Computed values

Hf$_3$Ge$_2$As$_4$ (Pnma, No. 62)
functional: r2SCAN+rVV10
atomic volume: 18 Å3/atom